Computed values

1. In4P3Sb (space group P-43m), v_In^× center, 32-atom cell: DFT-r2SCAN (remark: doubtful: the moment doesn't fit the electron count, so bands are partly filled on this k-mesh) theoretical widest DOS gap near the Fermi level EF 0.273 eV, theoretical energy of the lowest unoccupied state relative to the highest occupied state 0.000 eV
2. WC-type MoP (11-20) surface, 4.8 Å film: DFT-PBEsol (remark: doubtful) DOS within ~0.2 eV of EF 0.397 states/eV per atom
3. NbWMo2S8 (space group Pmm2), neutral Nb-on-Mo antisite (site 1 of 2), 24-atom cell, from the pure elements: PBE+D3(BJ) formation energy -0.43 eV
4. TiAg3 (space group Imm2): DFT-PBE DOS within ~0.4 eV of EF 0.960 states/eV per atom